Simulation summary

SrCaLa2Pt8 (space group C2/m) by SevenNet-0 (machine-learned potential) (remark: doubtful: it relaxed to a cell whose proportions differ from the given one's by over 8%) -> ΔH<sub>f</sub> -0.81 eV per atom
Mg<sub>2</sub>IrSi<sub>2</sub> (space group P4/mbm) by HSE06 hybrid DFT -> ΔH<sub>f</sub> -0.54 eV per atom
K<sub>3</sub>O<sub>4</sub>Br (space group I4/mmm) by HSE06 hybrid DFT -> ΔH<sub>f</sub> -0.79 eV per atom
Ag3Tl3Te4Se2 (space group C2/m) by HSE06 hybrid DFT -> ΔH<sub>f</sub> -0.10 eV per atom
V<sub>3</sub>C<sub>2</sub>N (space group Immm) by rVV10 (remark: doubtful: it includes the strain energy of another functional's geometry) -> ΔH<sub>f</sub> -0.64 eV per atom
Ge<sub>3</sub>S<sub>2</sub>Se (space group Cmcm) by r2SCAN+rVV10 -> ΔH<sub>f</sub> -0.21 eV per atom
Mg2AuIn (space group P4/mmm) by r2SCAN meta-GGA -> ΔH<sub>f</sub> -0.33 eV per atom
MgHgSi2Sb4 (space group I-4) by DFT-LDA -> ΔH<sub>f</sub> 0.05 eV per atom
Zn<sub>3</sub>Si (space group Pmm2) by PET-MAD-S 1.6 (machine-learned potential) -> ΔH<sub>f</sub> 0.22 eV per atom
Al<sub>3</sub>AsSb<sub>2</sub> (space group P-3m1) by r2SCAN meta-GGA -> ΔH<sub>f</sub> -0.05 eV per atom
Al<sub>2</sub>SeSCl<sub>2</sub> (space group P-1) by optB88-vdW (remark: doubtful: it includes the strain energy of another functional's geometry) -> ΔH<sub>f</sub> -1.43 eV per atom
Sc<sub>3</sub>AsS<sub>2</sub>Se<sub>4</sub> (space group Cm) by MACE-MPA-0+D3(BJ) (machine-learned potential) -> ΔH<sub>f</sub> -1.41 eV per atom
CuInGe<sub>2</sub>O<sub>6</sub> (space group R3) by r2SCAN meta-GGA -> ΔH<sub>f</sub> -1.43 eV per atom
ZnPbP<sub>2</sub> (space group I-42d) by PET-MAD-S 1.6 (machine-learned potential) -> ΔH<sub>f</sub> -0.09 eV per atom
CsGaSe2 (space group C2) by DFT (PBEsol) -> ΔH<sub>f</sub> -0.95 eV per atom
Cu2CoSiSe4 (space group I-42m) by HSE06 hybrid DFT (remark: doubtful: it includes the strain energy of another functional's geometry) -> ΔH<sub>f</sub> -0.49 eV per atom